- orthorhombic nickel zirconium tungsten nitride (NiZrWN₄) in Imma: r2SCAN enthalpy of formation -0.70 eV per atom
- trigonal iridium vanadium oxide (IrVO₃) in P3̄1m: r2SCAN enthalpy of formation -1.80 eV per atom